With DFT-HSE06, we obtain for a Hg substitutional on Ti (Hg_Ti) in tetragonal SrTiO3 (I4/mcm, tetragonal) (net magnetization 0 μB (q = +2), 1 μB (q = +1)) (remark: one charge is never the lowest (negative U); depends on the cell's size; may include a distortion of the host itself; such values missed their lab check) a relaxation energy (charge +2, from the geometry of charge +1) of 1.09 eV, a Huang Rhys factor (charge +2, from the geometry of charge +1) of 21, an effective phonon energy (charge +2, along the +2/+1 configuration coordinate) of 45 meV, a relaxation energy (charge +1, from the geometry of charge +2) of 1.27 eV, a Huang Rhys factor (charge +1, from the geometry of charge +2) of 23 and an effective phonon energy (charge +1, along the +2/+1 configuration coordinate) of 49 meV.